DFT results

Task: estimate the vdW-DF-cx result for Ni3Pd2CuSn2 [Pm] (on the lattice of Ni3Au2CuSn2).
Answer: theoretical band gap 0.00 eV

Q: What does DFT-HSE06 give for C10H24N2NiO6 [C2] (at 3 GPa)?
A: The theoretical band gap is 5.48 eV.

Q: What does DFT-HSE06 give for MgCdZnS3 [P63mc]?
A: The theoretical band gap is 2.88 eV.

Task: estimate the MS-B86bl result for ScTa4Fe5 [P4/mmm].
Answer: theoretical band gap 0.00 eV

Task: estimate the HSE06+D3 result for CH4N2Se [P4/nmm] (at 1 GPa).
Answer: theoretical band gap 4.78 eV

Task: estimate the DFT-HSE06 result for Y4CoNi3Sn2 [Cm] (-0.5% biaxial strain in the (010) plane).
Answer: theoretical band gap 0.00 eV

Task: estimate the HSEsol result for VIr4Pd3 [I4/mmm] (on the lattice of VIr4Ni3).
Answer: theoretical band gap 0.00 eV

Q: What does LDA (VWN) give for Te2O2SeS [Pm] (+2% biaxial strain in the (001) plane)?
A: The theoretical band gap is 1.24 eV.

Task: estimate the WC result for BaCoZnAl [R3m].
Answer: theoretical band gap 0.00 eV

Task: estimate the DFT-HSE06 result for SrPb2Te3 [Immm].
Answer: theoretical band gap 1.71 eV

Q: What does vdW-DF2 give for Cu2CdGeTe4 [I-4] (-1.5% biaxial strain in the (001) plane)?
A: The theoretical band gap is 0.00 eV.

Q: What does PBEsol+DMFT give for CrCoCuCd [P4/nmm] (on the lattice of CrCoCuIn)?
A: The theoretical band gap is 0.00 eV.

Q: What does DD-RSH-CAM give for C3H6Cl6Si3 [P-1] (at 0.5 GPa)?
A: The theoretical band gap is 8.62 eV.

Q: What does HSE06+D3(BJ) give for C6H14Cl2N2O2Zn [P-1] (at 6 GPa)?
A: The theoretical band gap is 5.42 eV.

Task: estimate the TASK result for LaAsS4 [I41/a].
Answer: theoretical band gap 1.09 eV

Task: estimate the PBEsol+DMFT result for Ir2Co8CuNi [C2].
Answer: theoretical band gap 0.00 eV